First-principles data

When LiCoTiNbO6 in R3, rhombohedral is calculated with r2SCAN+U, the E_form is -2.67 eV/atom. When La2Ni2O5 in C2/c, monoclinic is calculated with r²SCAN, the average volume per atom is 12.6 Å³ per atom. We ran r²SCAN on La2AlGe2 in Cmcm and found that its average volume per atom is 25.2 Å³ per atom. We ran r²SCAN on NaCu2W2Cl9 in P-6 and found that its average volume per atom is 23.3 Å³ per atom. When disodium dithionate (Na2S2O6) in Fdd2, orthorhombic is calculated with r²SCAN, the calculated band-gap energy is 6.00 eV. We ran r2SCAN+U on MnVAsO6 in P312, trigonal and found that its largest local moment is 4.26 μB, its magnetisation μ0M is 0.62 T and its energy gain of the FM state over the most stable alternative spin configuration is 2 meV per magnetic atom. We ran r²SCAN on CuNi2O3 in C2/m, monoclinic and found that its mass density is 6.81 g/cc, its E_hull (compound itself excluded from the hull) is 19 meV per atom and its cohesive energy per atom is 4.63 eV/atom. We ran r²SCAN on EuGaBS4 in Ama2, orthorhombic (remark: the magnetic order is undecided) and found that its largest local moment is 6.87 μB, its magnetisation μ0M is 0.55 T and its energy gain of the FM state over the most stable alternative spin configuration is 0.0 meV per magnetic atom. When NaCdP in Pnma, orthorhombic is calculated with HSE06, the calculated band-gap energy is 0.86 eV. When Ag2OsNbO6 in C2 is calculated with r²SCAN, the average volume per atom is 13.8 Å³ per atom. When Li2SnN2 in P-3m1, trigonal is calculated with HSE06, the calculated direct gap Eg^dir is 3.51 eV. When NaSrBiO3 in P31, trigonal is calculated with r2SCAN+rVV10, the E_form is -2.02 eV/atom. When beryllium carbonate (BeCO3) in P4122, tetragonal is calculated with the Bethe-Salpeter equation (on r2SCAN's bands), the BSE-calculated electron–hole binding energy of the lowest-lying spin-singlet exciton is 3.629 eV, the E(first bright exciton) − E(S1) is 1780 meV, the total oscillator strength of the lowest bright exciton is 8.13 per nm³, the lowest bright exciton oscillator strength for optimally polarised light is 24.4 per nm³ and the E(S1) − E(T1) is 442.8 meV. We ran r²SCAN on NdHO in Pnma (remark: 4f moments left out) and found that its net spin moment is 0.00 Bohr magnetons per atom. When Ba2TaMoO6 in Pmma, orthorhombic is calculated with r²SCAN, the largest local moment is 1.26 μB, the magnetisation μ0M is 0.00 T and the energy gain of the FM state over the most stable alternative spin configuration is -345 meV per magnetic atom. We ran r2SCAN+rVV10 on Tl2SnTe2 in Cm and found that its average volume per atom is 33.1 Å³ per atom. We ran r2SCAN+rVV10 on RbCu2Cl3 in Cmcm, orthorhombic and found that its average volume per atom is 23.5 Å³ per atom. When wurtzite manganous oxide is calculated with r2SCAN+U, the calculated direct gap Eg^dir is 1.12 eV. When NaTl2AlF6 in Fm-3m, cubic is calculated with r²SCAN, the E_form is -2.99 eV/atom. We ran PBEsol on Na3MoRh2As3 in P21/m, monoclinic and found that its average volume per atom is 19.1 Å³ per atom. We ran r2SCAN+rVV10 on Co3CrO4(OH)4 in P-1, triclinic and found that its average volume per atom is 6.8 Å³ per atom. When Cd2AuGaO4 in C2/m, monoclinic is calculated with r²SCAN, the net spin moment is 0.00 Bohr magnetons per atom. We ran r2SCAN+rVV10 on BiCuSeCl2 in Cmc21, orthorhombic and found that its net spin moment is 0.00 Bohr magnetons per atom. We ran r2SCAN+U on NaAlCrF6 in P42nm, tetragonal and found that its E_form is -3.28 eV/atom.